DFT results

| crystal | system | method | remark | result |
|---|---|---|---|---|
| gaseous diisopropylzinc (Zn(iPr)2) | Zn atom (bonded to 2 C), isolated molecule | HSE06 ΔSCF on r2SCAN+rVV10 geometries | its lab check passed, but lacked some of these elements; its calibration, in a metal, may not carry over | Zn 2p3/2 core-electron binding energy (CEBE) relative to vacuum after calibration to a single measured line 1028.23 eV |
| bare wurtzite ZnO(10-10) | surface Zn atom (bonded to 3 O, and to N of the adsorbate; 0.1 Å above the adsorbate-free surface's top heavy atom; one of 3 alike) beside the adsorbed product of the step Hf(NMe2)3* → Hf(NMe2)2* + NMe2* (earlier: Hf(NMe2)4 dissociates at its bond to NMe2), coverage 0.75 per nm² | PBEsol ΔSCF on r2SCAN+rVV10 geometries | its lab check passed, but had no case like this; its calibration, in a metal, may not carry over; the product may have lower forms | E_B(Zn 2p3/2) (adsorbate-free surface E_vac = 0, calibrated to one experimental line) 1026.32 eV |
| clean amorphous InGaZnO4 surface | surface Zn atom (bonded to 3 O, and to F of the adsorbate; 1.8 Å below the adsorbate-free surface's top heavy atom) beside intact adsorbed ClF3, coverage 0.86 × 10¹⁴ cm⁻² | PBEsol ΔSCF on r2SCAN+rVV10 geometries | its lab check passed, but had no case like this; one small patch, and a learned potential made the glass; partly dissociated, with a bond stretched by over 18%; its calibration, in a metal, may not carry over; at best metastable, as a reacted form is lower | E_B(Zn 2p3/2) (adsorbate-free surface E_vac = 0, calibrated to one experimental line) 1027.49 eV |
| hydroxylated monoclinic HfO2 (-111) facet with 2.3 terminal OH and 2.3 μ-OH groups per nm² | Zn atom (bonded to 2 C, and to 2 O of the surface) of intact adsorbed ZnEt2, coverage 0.76 × 10¹⁴ cm⁻² | HSE06 ΔSCF on r2SCAN+rVV10 geometries | its lab check passed, but had no case like this; its calibration, in a metal, may not carry over | E_B(Zn 2p3/2) (adsorbate-free surface E_vac = 0, calibrated to one experimental line) 1026.19 eV |
| zinc-blende ZnS(110), with one H2S for each top Zn, a third of them split into SH and H | - | HSE06 ΔSCF on r2SCAN+rVV10 geometries | its lab check passed, but had no case like this; the surface is metastable, as it has a lower form; its calibration, in a metal, may not carry over | bulk-like Zn 2p3/2 binding energy at about 6 Å depth (vacuum-level reference, calibrated using one measured line) 1026.63 eV |
| a-HfO2-coated a-In3GaZn2O8 | mean line of the regular Zn atoms inside the amorphous In3GaZn2O8 in a stack | r2SCAN ΔSCF on HSE06 geometries | one small model of the interface | E_B(Zn 2p3/2) with respect to the VBM of a-In3GaZn2O8, calibrated with a single experimental peak 1019.82 eV |
| Ir(111), with a quarter layer of O in fcc hollows (2×2) | Zn atom (in CH3Zn; bonded to C, and to 3 Ir of the surface) of reacted ZnMe2 (split into CH3Zn (on Ir) and CH3 (on Ir)), coverage 0.98 per nm² | RPBE ΔSCF on r2SCAN+rVV10 geometries | its lab check passed, but had no case like this; its calibration, in a metal, may not carry over; other products may be lower | Zn 2p3/2 core-level binding energy relative to E_F (calibrated against one experimental peak) 1020.94 eV |
| bare Ru(0001) | Zn atom (bonded to 3 Ru of the surface) of the adsorbed product of the step ZnEt* → Zn* + Et* (earlier: ZnEt2 dissociates at its bond to Et), coverage 0.99 per nm² | RPBE ΔSCF on r2SCAN+rVV10 geometries | its lab check passed, but had no case like this; its calibration, in a metal, may not carry over; the product may have lower forms | Zn 2p3/2 core-level binding energy relative to E_F (calibrated against one experimental peak) 1021.23 eV |
| bare MgO (100) substrate | Zn atom (bonded to 2 C, and to O of the surface) of intact adsorbed ZnEt2, coverage 0.71 × 10¹⁴ cm⁻² | HSE06 ΔSCF on r2SCAN+rVV10 geometries | its lab check passed, but had no case like this; its calibration, in a metal, may not carry over | E_B(Zn 2p3/2) (adsorbate-free surface E_vac = 0, calibrated to one experimental line) 1026.19 eV |